Computed values

Calculations on AlMn2Si (space group P4/mmm) with PET-OMat-S (machine-learned potential) yield an elastic constant C44 of 97.14 GPa, a Poisson's ratio (Hill average) of 0.299, a longitudinal speed of sound in a polycrystal of 6.827 km/s, a transverse speed of sound in a polycrystal of 3.652 km/s and an elastic Debye temperature of 532.0 K.